GdHg5 (space group Cmmm), (010) facet by r²SCAN (remark: on (010), N next to Hg, H to Gd and Hg) => dissociative chemisorption energy of NH3 with fragments on neighbouring sites at the r²SCAN level 1.02 eV
Dy2SbSe (space group Pmmn), (010) surface by r²SCAN (remark: on (010), next to Dy) => dissociative chemisorption energy of NH3 with fragments on neighbouring sites at the r²SCAN level -0.17 eV
Sr3MgSn3 (space group Pmmn), (001) surface by r²SCAN (remark: on the second side of (001), N next to Sr, H to Sn) => dissociative chemisorption energy of NH3 with fragments on neighbouring sites at the r²SCAN level -0.24 eV
Ga4LiNi3 (space group R-3m), (0001) facet by r²SCAN (remark: on (0001), N next to Ga and Li, H to Ni) => dissociative chemisorption energy of NH3 with fragments on neighbouring sites at the r²SCAN level -0.62 eV